Calculated properties

Within transition-state theory on HSE06-D3(BJ)//r2SCAN+rVV10, the reaction Ru(tmm)(CO)3 → RuC7H6O3* (in which the surface's O-H bond parts; Ru(tmm)(CO)3 = tricarbonyl(trimethylenemethane)ruthenium) at a full inhibitor layer of butanethiol (bound by BuSH + OH* → C4H9S* + H2O; 5.8 per nm²) on hexagonal-phase La2O3(0001) hydroxylated to 10.0 OH groups/nm² (10 Pa gas pressure, 1.20 nm² cell) (remark: not checked against measurements; from a constrained structure, not a true saddle; the slab has a lower form; the surface has many forms, and lower ones may exist; with estimated vibrations) is found to have an Arrhenius activation energy Ea with the adsorbed state as initial state, T = 250 °C of 5.67 eV, a log10(k/s⁻¹) from the adsorbed state at 250 °C of -42.3 and a log10 of the fraction of impinging molecules that react at 250 °C of -57.8.
Within r2SCAN+rVV10, MoF6 adsorbed on a full inhibitor layer of bis(dimethylamino)dimethylsilane (bound by SiMe2(NMe2)2 → SiC6H17N2* + ½ H2; 2.0 per nm²), less one molecule per cell, on clean Mo(110) surface (A = 1.54 nm² per cell) is found to have a closest approach of the molecule's F to any surface Mo atom of 2.17 Å, a nearest molecule-to-surface Mo-Mo distance of 2.42 Å, a z(Mo, precursor) − z(top heavy atom, undisturbed layer) of -2.7 Å and a total Bader charge of the adsorbed molecule of -2.36 e.
The reaction O-H* + HfCl4 → O-HfCl3* + HCl at a full inhibitor layer of (dimethylamino)trimethylsilane (bound by SiMe3(NMe2) + H* → SiC3H9* + C2H7N; 3.4 per nm²), less one molecule per cell, on OH- and H-passivated Si(100)-(2×1) with one of each on every dimer and the OH groups lined up on a single side of the row (10 Pa gas pressure, 1.18 nm² cell) was studied in transition-state theory on r2SCAN+rVV10 (remark: not checked against measurements; from a constrained structure, not a true saddle; with estimated vibrations), where its Arrhenius activation energy Ea with the adsorbed state as initial state, T = 250 °C equals 1.01 eV, its log10 of the first-order pre-exponential factor for reaction of the adsorbed species in s⁻¹ at 250 °C equals 13.1, its log10(k/s⁻¹) from the adsorbed state at 250 °C equals 3.4 and its log10 of the fraction of impinging molecules that react at 250 °C equals -5.4.
Within transition-state theory on r2SCAN+rVV10, the reaction [C2H5S]* + MoCl5 → Cl* + [C2H5S]MoCl4* at a full inhibitor layer of diethyl sulfide (bound by Et2S → C2H5S* + C2H5*; 2.2 per nm²) on pristine TiN(100) (10 Pa gas pressure, 1.78 nm² cell) (remark: not checked against measurements; from a constrained structure, not a true saddle; in the adsorbed product the ligand only bridges to the surface; no saddle was found; other bonds change too; the product can fall back, so it assumes a further step that takes 1 s; the separated products may be too high; with estimated vibrations) is found to have a log10(net TOF / s⁻¹) at 250 °C, without competing reactions of -1.7, a log10(net TOF / s⁻¹) at 400 °C, without competing reactions of -1.3 and a log10(net TOF / s⁻¹) at 550 °C, without competing reactions of -1.1.
The reaction HfCl4 → HfCl3* + Cl* at a full inhibitor layer of butylamine (bound by BuNH2 → C4H10N* + ½ H2; 6.1 per nm²) on clean Cu(111) surface (10 Pa gas pressure, 1.48 nm² cell) was studied in transition-state theory on rev-vdW-DF2//r2SCAN+rVV10 (remark: not checked against measurements; an inhibitor lifts off the surface, over an unknown barrier; from a constrained structure, not a true saddle; includes a rearrangement of the surface; the inhibitors move aside, over an unknown barrier; the top may be a constrained point on the way into the layer; with estimated vibrations), where its Arrhenius activation energy Ea with the adsorbed state as initial state, T = 250 °C equals 1.00 eV, its log10(k/s⁻¹) from the adsorbed state at 250 °C equals 2.5 and its log10 of the fraction of impinging molecules that react at 250 °C equals -12.6.
Tetrakis(tert-butoxo)hafnium adsorbed on amorphous Si2N2O with 1.7 NH2, 3.4 OH and 3.4 NH per nm² (1.18 nm² cell) was studied in ωB97M-V//r2SCAN+rVV10 (remark: not checked against measurements; a lower, reacted state exists; crowded by its periodic images; one patch of a glass that a learned potential made; the slab has a lower form), where its molecular adsorption energy, E(surface + molecule) − E(surface) − E(molecule) equals -1.50 eV.
Bis(N,N'-diisopropylacetamidinato)manganese adsorbed on methylated amorphous SiO2 with 2.8 Si-CH3/nm² and 1.4 OH/nm² (model of SiOCH) (A = 1.45 nm² per cell) was studied in transition-state theory on ωB97M-V//r2SCAN+rVV10 (remark: not checked against measurements; one patch of a glass that a learned potential made; the slab may have a lower form), where its activation energy for molecular desorption from the Arrhenius equation at 250 °C equals 1.08 eV, its log10 of the molecular desorption rate constant in s⁻¹ at 150 °C equals 7.1, its log10 of the molecular desorption rate constant in s⁻¹ at 250 °C equals 9.6, its log10 of the molecular desorption rate constant in s⁻¹ at 350 °C equals 11.3 and its log10 of the molecular desorption rate constant in s⁻¹ at 450 °C equals 12.5.
Within transition-state theory on r2SCAN+rVV10, the reaction Hf(NMe2)4 → C8H23HfN4* + H* (by C-H scission; Hf(NMe2)4 = tetrakis(dimethylamido)hafnium) at a full inhibitor layer of 1,3-diisopropylimidazol-2-ylidene (bound by IiPr → C9H15N2* + ½ H2; 1.9 per nm²) on clean Ru(0001) surface (10 Pa gas pressure, 1.57 nm² cell) (remark: not checked against measurements; a product has no bond to the surface, and might desorb; with estimated vibrations) is found to have a log10 of the reverse rate constant in s⁻¹ at 250 °C of 5.8.
The reaction Hf(MeCp)2Me2 → Hf(MeCp)Me2* + MeCp* (Hf(MeCp)2Me2 = dimethylbis(methylcyclopentadienyl)hafnium) at a full inhibitor layer of acetic acid (bound by AcOH → C2H3O2* + ½ H2; 7.4 per nm²), less one molecule per cell, on bare W(110) (1.48 nm² cell) was studied in r2SCAN+rVV10 (remark: not checked against measurements; a surface atom is drawn up, over an unknown barrier; from a constrained structure, not a true saddle; the inhibitors move aside, over an unknown barrier), where its apparent activation energy relative to the separated reactants equals 6.39 eV.
Within r2SCAN+rVV10, the reaction HfCl4 → HfCl3* + Cl* at a full inhibitor layer of aniline (bound by aniline → aniline*; 0.9 per nm²) on a-Al2O3 surface covered with fluorine at 7.2 atoms/nm² (A = 1.11 nm² per cell) (remark: one patch of a glass that a learned potential made; the slab has a lower form) is found to have a reacting Hf–F bond distance at the saddle point of 2.15 Å, a reacting Cl–Al bond distance at the saddle point of 3.01 Å, a reacting Hf–Cl bond distance at the saddle point of 2.49 Å and a reacting F–Al bond distance at the saddle point of 1.73 Å.
The reaction O-H* + HfCl4 → O-HfCl3* + HCl at a full inhibitor layer of aniline (bound by aniline + OH* → C6H6N* + H2O; 4.6 per nm²), less one molecule per cell, on hydroxylated monoclinic HfO2(-111), with 2.3 terminal OH and 2.3 bridging OH per nm² (1.31 nm² cell) was studied in rev-vdW-DF2//r2SCAN+rVV10 (remark: not checked against measurements), where its apparent activation energy relative to the separated reactants equals 0.51 eV, its activation energy Ea referenced to the adsorbed state equals 1.06 eV, its ΔETS, inhibited minus uninhibited surface, each at its best site equals 2.47 eV, its E(adsorbed products) − E(separated reactants) equals 0.46 eV and its overall energy change of reaction from isolated reactants to isolated products equals -0.15 eV.
The reaction Ge-H* + RuO4 → Ge-(RuO4·H)* on Ge(100) (2×1) reconstructed surface with every dimer atom capped by one H (A = 1.28 nm² per cell) was studied in r2SCAN+rVV10 (remark: this method missed its lab check on barriers; a lower path may exist; the path was followed in a higher electronic state), where its apparent activation energy relative to the separated reactants equals -0.42 eV.
Within transition-state theory on ωB97M-V//r2SCAN+rVV10, H2 adsorbed on AlN(0001) terminated by 75% Al-NH2 and 25% Al-NH3, following the surface step N-H(s) + MoOF4 → N-MoOF3(s) + HF (A = 1.00 nm² per cell) (remark: not checked against measurements; the polar slab has an unscreened field; the precursor's own reaction is doubtful; the reference surface relaxed to a lower form) is found to have a log10 of the molecular desorption rate constant in s⁻¹ at 150 °C of 12.9, a log10 of the molecular desorption rate constant in s⁻¹ at 250 °C of 12.9, a log10 of the molecular desorption rate constant in s⁻¹ at 350 °C of 12.9 and a log10 of the molecular desorption rate constant in s⁻¹ at 450 °C of 12.9.
Within transition-state theory on rev-vdW-DF2//r2SCAN+rVV10, the reaction C4H10O3P* + H2 → BuPO3H2 + H* at a full inhibitor layer of butylphosphonic acid (bound by BuPO3H2 → PC4H10O3* + ½ H2; 5.4 per nm²) on clean Co(0001) surface (10 Pa gas pressure, 1.47 nm² cell) (remark: r2SCAN+rVV10 missed its lab check on layers' densities and losses) is found to have a log10 of the reverse rate constant in s⁻¹ at 250 °C of 8.8 and a log10 of the fraction of impinging molecules that react at 250 °C of -11.0.
Within HSE06-D3(BJ)//r2SCAN+rVV10, the reaction Ru(cymene)* + H2 → Ru(H2)* + cymene on amorphous MoO3 with 4.1 OH per nm² (a model of molybdenum's native oxide), carrying the product of Ru(cymene)(chd) → Ru(cymene)* + chd (1.46 nm² cell) (remark: not checked against measurements; a structure isn't fully relaxed; its electronic state is in doubt; one patch of a glass that a learned potential made; the precursor's own reaction is doubtful) is found to have an overall energy change of reaction from isolated reactants to isolated products of 1.22 eV.
The reaction Si-H* + Hf(NEtMe)4 → Si-NEtMe* + HfH(NEtMe)3 (Hf(NEtMe)4 = tetrakis(ethylmethylamido)hafnium) on 4H-SiC(0001), with one H on each top Si atom (1.56 nm² cell) was studied in HSE06-D3(BJ)//r2SCAN+rVV10 (remark: r2SCAN+rVV10 missed its lab check on barriers; a lower path may exist; on the hexagonally stacked one of this polytype's two terraces), where its activation energy Ea referenced to the adsorbed state equals 2.42 eV and its apparent activation energy relative to the separated reactants equals 1.57 eV.
The reaction [C4H9S]* + MoCl5 → Cl* + [C4H9S]MoCl4 at a full inhibitor layer of butanethiol (bound by BuSH → C4H9S* + ½ H2; 6.5 per nm²) on pristine NiAl(110) (10 Pa gas pressure, 0.92 nm² cell) was studied in transition-state theory on r2SCAN+rVV10 (remark: not checked against measurements; an inhibitor lifts off the surface, over an unknown barrier; from a constrained structure, not a true saddle; includes a rearrangement of the surface; the adsorbed precursor is ionized, so this holds only at about one per cell; the separated products may be too high; the top is only an upper limit; the top may be a constrained point on the way into the layer; with estimated vibrations), where its log10(net TOF / s⁻¹) at 250 °C, without competing reactions equals -12.5, its log10(net TOF / s⁻¹) at 400 °C, without competing reactions equals -9.8 and its log10(net TOF / s⁻¹) at 550 °C, without competing reactions equals -8.1.
The reaction O-H* + MoF6 → O-MoF5* + HF on Si0.5Ge0.5(100), with OH on each dimer's Si and H on its Ge, on alternate sides of the row (1.22 nm² cell) was studied in r2SCAN+rVV10 (remark: one random arrangement of the alloy), where its dTS(H–F) of the bond formed in the reaction equals 1.14 Å, its dTS(Mo–O) of the bond formed in the reaction equals 2.13 Å, its dTS(O–H) of the bond cleaved in the reaction equals 1.19 Å, its dTS(Mo–F) of the bond cleaved in the reaction equals 2.14 Å, its lower bound on the magnitude of the imaginary vibrational frequency at the transition state equals 415 cm-1 and its ZPE contribution to the energy of the transition state measured from the separated reactants equals -0.06 eV.
Bis(ethylcyclopentadienyl)ruthenium adsorbed on a full inhibitor layer of (dimethylamino)trimethylsilane (bound by SiMe3(NMe2) + H* → SiC3H9* + C2H7N; 2.8 per nm²), less one molecule per cell, on native oxide of Co metal (wurtzite CoO(0001) model, 5.7 bridging OH groups per nm²) (A = 1.40 nm² per cell) was studied in HSE06-D3(BJ)//r2SCAN+rVV10 (remark: not checked against measurements), where its molecular adsorption energy, E(surface + molecule) − E(surface) − E(molecule) equals -1.06 eV.
Within rev-vdW-DF2//r2SCAN+rVV10, the reaction Ru(tmm)(CO)3 → C7H5O3Ru* + H* (by C-H scission; Ru(tmm)(CO)3 = tricarbonyl(trimethylenemethane)ruthenium) at a full inhibitor layer of 3-hexyne (bound by hexyne → C6H9* + ½ H2; 3.0 per nm²) on clean Pt(111) surface (A = 1.67 nm² per cell) (remark: not checked against measurements) is found to have an E(adsorbed products) − E(separated reactants) of 1.83 eV.
The reaction O-H* + HfCpCl3 → O-HfCl3* + CpH (HfCpCl3 = trichloro(cyclopentadienyl)hafnium) on disordered RuO2 layer on Ru(0001), with 3.8 OH per nm² (a model of ruthenium's native oxide) (A = 1.57 nm² per cell) was studied in optB88-vdW//r2SCAN+rVV10 (remark: r2SCAN+rVV10 missed its lab check on barriers; a structure isn't fully relaxed; its electronic state is in doubt; one patch of a glass that a learned potential made), where its apparent activation energy relative to the separated reactants equals -0.87 eV.
Within transition-state theory on r2SCAN+rVV10, the reaction HfCl4 → HfCl4* (between the inhibitors) at a full inhibitor layer of trimethoxy(propyl)silane (bound by Si(nPr)(OMe)3 + H* → SiC5H13O2* + CH4O; 2.0 per nm²) on a-TiO2 slab with 4.1 surface OH per nm² (10 Pa gas pressure, 1.46 nm² cell) (remark: not checked against measurements; from a constrained structure, not a true saddle; one patch of a glass that a learned potential made; the product can fall back, so it assumes a further step that takes 1 s; the top may be a constrained point on the way into the layer; with estimated vibrations) is found to have a log10(net TOF / s⁻¹) at 250 °C, without competing reactions of 3.5 and a log10(net TOF / s⁻¹) at 350 °C, without competing reactions of 2.0.
Within rev-vdW-DF2//r2SCAN+rVV10, the reaction MoCl5 → MoCl4* + Cl* at a full inhibitor layer of aniline (bound by aniline + OH* → C6H6N* + H2O; 4.9 per nm²) on hydroxylated (0001) surface of wurtzite ZnO with 5.6 bridging OH groups per nm² (A = 1.44 nm² per cell) (remark: not checked against measurements; a structure isn't fully relaxed; from a constrained structure, not a true saddle; the adsorbed precursor is ionized, so this holds only at about one per cell; the polar slab has an unscreened field) is found to have an activation energy Ea referenced to the adsorbed state of 7.08 eV.
Within RPBE//r2SCAN+rVV10, MoF6 adsorbed on bare Ta(110) (1.23 nm² cell) (remark: not checked against measurements; the adsorbed molecule has a nearly broken bond) is found to have a molecular adsorption energy, E(surface + molecule) − E(surface) − E(molecule) of -2.21 eV.
The reaction C5H13O3Si* + H2 → C5H14O3Si + H* at a full inhibitor layer of trimethoxy(propyl)silane (bound by Si(nPr)(OMe)3 + H* → SiC5H13O2* + CH4O; 2.0 per nm²) on amorphous WO3 with 4.1 × 10¹⁴ OH/cm² (model of W native oxide) (A = 1.46 nm² per cell) was studied in r2SCAN+rVV10 (remark: one patch of a glass that a learned potential made; the reference surface relaxed to a lower form), where its dTS(H–O) of the bond formed in the reaction equals 1.22 Å, its dTS(H–W) of the bond formed in the reaction equals 1.86 Å, its H-H separation in the transition state, bond broken in the reaction equals 0.98 Å, its dTS(O–W) of the bond cleaved in the reaction equals 2.20 Å, its lower bound on the magnitude of the imaginary vibrational frequency at the transition state equals 877 cm-1 and its ZPE contribution to the energy of the transition state measured from the separated reactants equals 0.12 eV.
Within r2SCAN+rVV10, the reaction MoF6 → MoF5* + F* on GaN(0001) with θ(OH) = 0.75 and θ(H2O) = 0.25 per top-layer Ga atom (A = 1.05 nm² per cell) (remark: other bonds change too; the polar slab has an unscreened field; the saddle may be that of another motion; the slab has a lower form) is found to have an atoms-in-molecules (AIM) charge of the reacting H atom at the transition state of 0.64 e, an atoms-in-molecules (AIM) charge of the reacting O atom at the transition state of -1.22 e and an atoms-in-molecules (AIM) charge of the reacting Mo atom at the transition state of 3.19 e.
The reaction MoO2Cl2 → MoO2Cl* + Cl* on bare β-Mo2N(001) (A = 1.44 nm² per cell) was studied in r2SCAN+rVV10 (remark: this method missed its lab check on barriers; its electronic state is in doubt; r2SCAN+rVV10's magnetism here may be an artefact; the slab has a lower form), where its activation energy Ea referenced to the adsorbed state equals 0.38 eV and its apparent activation energy relative to the separated reactants equals -5.41 eV.